PBEsol on HSE06 geometries predicts that an O vacancy (charge 0; 5.9 Å into the monoclinic HfO2 from the interface; nearest its centre are Hf at 2.0 Å, Hf at 2.0 Å and Hf at 2.1 Å) in a stack of layer of (001)-oriented m-HfO$_{2}$ with an amorphous SiO$_{2}$ underlayer (remark: atoms' shifts narrowly missed their lab check; one small model of the interface) has an initial-state O 1s binding-energy shift caused by the defect (one atom 3.7 Å from the defect's centre) of -0.01 eV.

PBEsol on HSE06 geometries predicts that interstitial H (charge +1; 2.8 Å into the amorphous SiO2 from the interface; nearest its centre are H at 0.0 Å, O at 1.0 Å and Si at 2.3 Å) in a stack of SiO$_{2}$ on InGaZnO$_{4}$ (both amorphous, model 2) (remark: atoms' shifts narrowly missed their lab check; one small model of the interface) has an initial-state O 1s binding-energy shift caused by the defect (one atom 3.1 Å from the defect's centre, the 2nd highest in value of 3 sorts there) of 0.60 eV, an initial-state O 1s binding-energy shift caused by the defect (one atom 3.1 Å from the defect's centre, the highest in value of 3 sorts there) of 0.85 eV, an initial-state O 1s binding-energy shift caused by the defect (one atom 3.3 Å from the defect's centre) of 0.50 eV, an initial-state O 1s binding-energy shift caused by the defect (one atom 3.4 Å from the defect's centre) of 0.78 eV, an initial-state Si 2p binding-energy shift caused by the defect (one atom 3.4 Å from the defect's centre) of 0.56 eV and an initial-state Si 2p binding-energy shift caused by the defect (one atom 3.6 Å from the defect's centre) of 0.41 eV.